| formula | symmetry | system | functional | remark | result |
|---|---|---|---|---|---|
| zinc-blende Si0.5Ge0.5 | F-43m | Sb-F pair (Sb_Si–F_i), ordered alloy, q = 0 | r2SCAN meta-GGA | such values missed their lab check; one k-point can split like atoms by about 0.3 eV | Ge 2p EB(defective) − EB(pristine) in the initial-state picture for an atom 2.4 Å from the defect centre 0.07 eV; initial-state Ge 2p core-level binding-energy shift relative to the perfect crystal, averaged over 2 atoms 2.5 Å from the defect center 0.28 eV; Si 2p EB(defective) − EB(pristine) in the initial-state picture for an atom 2.7 Å from the defect centre 0.28 eV; initial-state Si 2p core-level binding-energy shift relative to the perfect crystal, averaged over 2 atoms 3.1 Å from the defect center -0.01 eV; germanium 2p initial-state chemical shift in binding energy, referenced to the perfect lattice and averaged over the 2 atoms in the lower-valued of 2 distinct sets lying 3.7 Å from the centre of the defect -0.26 eV; Ge 2p BE(defective) − BE(pristine), initial state only, single atom, higher-valued of 2 kinds of site at 3.7 Å from the defect centre -0.03 eV |
| Al2SiO5 with an amorphous structure | - | one Ne atom, at one cell's bottleneck, in a ring of 3 Al, 3 Si and 6 O atoms, centred 1.69 Å from the nearest atom of the undisturbed glass, closest contact Ne to O 2.36 Å | r2SCAN+rVV10 | not checked against measurements; a learned potential made the glass | percolation barrier for permeation through the glass, measured from the free gas 1.11 eV; bottleneck energy of the easiest diffusion path through the glass, relative to the most stable site 1.17 eV; ZPE correction to the permeation barrier 0.04 eV |
| single N atom inserted into amorphous Ru70Ta30 | - | in one cell, at the most stable site, with nearby atoms Ru 2.03, Ta 2.06, Ta 2.07, Ta 2.17, Ru 2.24 Å away | r2SCAN meta-GGA | a learned potential made the glass | ν_min of the three N modes (host fixed) 276 cm^-1; vibrational wavenumber of N in the frozen host (intermediate of three modes) 547 cm^-1; vibrational frequency ν_max of N (highest of 3 modes, fixed host) 627 cm^-1 |
| clean monoclinic HfO2(001) slab | - | surface Hf atom (bonded to 4 O, and to 2 C of the adsorbate; 0.8 Å below the adsorbate-free surface's top heavy atom) beside intact adsorbed RuCp2, surface concentration Γ = 0.95 nm⁻² | r2SCAN+rVV10 | the surface is metastable, as it has a lower form; a bond of the surface opens | minimum bond distance r_min(Hf–O) 1.92 angstrom; longest Hf-O bond distance 2.10 angstrom; closest Hf–C contact distance to the adsorbate 2.59 angstrom; longest Hf–C bond length to the adsorbate 2.67 angstrom |
| H/Ge(111) (1 ML, on-top sites) | - | ordered monolayer of the alkene C20H40 (Ge-H* + R-CH=CH2 → Ge-CH2CH2R*, R = octadecyl), grafting density 3.61 molecules/nm², 1 per simulation cell | optB88-vdW on rev-vdW-DF2 geometries | this kind of calculation missed its lab check; such changes were mostly too negative | ΔΦ (vacuum level shift, no band bending) -0.71 eV |
| HfSiO4 | I41/amd | Zn on Hf's site, net spin 0 μB at charge 0 and 1 μB at charge -1, in a metastable form at charge -1 | HISS + one-dimensional multiphonon theory with HSE06 coupling | a lower electronic state was found; one charge is never the lowest (negative U); one vibration describes it poorly; other routes probably dominate; such values missed their lab check badly, and real capture can be far faster | direct multiphonon-emission cross section for valence-band hole capture at room temperature, q = -1 2e-22 cm² |
| thermal ALD of W on W(110) from WOF4, then Si2H6 | - | doses: 10 Pa for 2 s then 100 Pa for 10 s, with 5 s purges | a mean-field microkinetic model on rev-vdW-DF2 (worse than guessing on published processes) | this model missed its lab check; some by-products' volatility is assumed; saturation is unsure, as dense layers rebuild the surface; by-products leave only because the model's crowding weakens their binding; self-limited growth | net number of W atoms deposited per unit area per cycle at 200 °C 9.4 atoms/nm²; net number of W atoms deposited per unit area per cycle at 300 °C 9.1 atoms/nm²; net number of W atoms deposited per unit area per cycle at 400 °C 9.1 atoms/nm² |
| aq. H2O2 oxidation of Ga(OH)2(H2O)-PH2 (Ga-P bond, GaP cluster model) | - | reactants plus 4 explicit H2O, etchant conc. 1 M, multistep oxidative route | ωB97M-V/SMD//B3LYP-D4 | this method missed its lab check; probably too high, as this functional overestimates saddles with a long O-O bond; the metal has fewer neighbors than in many solids, so may react far more easily than its film; the metal may hold too few waters; ωB97M-V's barriers on metals are below measured ones | effective activation Gibbs energy at 25 °C (maximum rise above the lowest preceding minimum, reactants included) 101.2 kJ mol⁻¹; base-10 logarithm of the per-bond Eyring rate in s⁻¹ at 25 °C and an etchant concentration of 1 mol L⁻¹ -4.9 |
| the aqueous cleavage of the Si-N bond of Si(NH2)2(OH)-NH2 (a cluster model of silicon nitride) by two HF | - | 3 further explicit waters, etchant at 1 mol/L, its parts already together, associative path | ωB97M-V/SMD//B3LYP-D4 | this method missed its lab check | ΔE_elec of the product complex vs. separated reactants -205.9 kJ mol⁻¹ |
| TaB2 (tantalum diboride) | P6/mmm | V_B–O complex | PBEsol on rescaled r2SCAN geometries | not checked against measurements; the real crystal is probably full of vacancies, unlike this ideal one | common logarithm of the vacancy content per matrix atom that puts half of the O in O–vacancy complexes at 100 °C -10.4; common logarithm of the vacancy content per matrix atom that puts half of the O in O–vacancy complexes at 400 °C -6.1; common logarithm of the vacancy content per matrix atom that puts half of the O in O–vacancy complexes at 800 °C -4.1 |
| amorphous In-Ga-Zn oxide (In:Ga:Zn = 1:1:4) | - | O atom (bonded to 4 Zn; 3.81 Å from the defect) at interstitial H (charge -1; as H on metal; nearest metals Zn at 1.6 Å, Zn at 1.8 Å, Zn at 2.7 Å, Zn at 3.0 Å and Ga at 3.1 Å) | r2SCAN meta-GGA | such values missed their lab check; a learned potential made the glass; usually not the lowest form at this charge | electric quadrupole coupling constant C_Q of the O-17 nucleus 1.92 MHz; electric field gradient asymmetry parameter 0.74 |
| clean (111) surface of rhodium | - | band of the bend of SiH bonded to three Rh (2 modes per cell) at the reacting site after the step SiH2Cl* → SiH2* + Cl* (earlier: SiH2Cl2 dissociates at its bond to Cl), lateral cell size 1.0 nm² | rev-vdW-DF2 | such values missed their lab check in r2SCAN+rVV10; the product may have lower forms | intensity-weighted band center in the harmonic approximation 472 cm^-1 |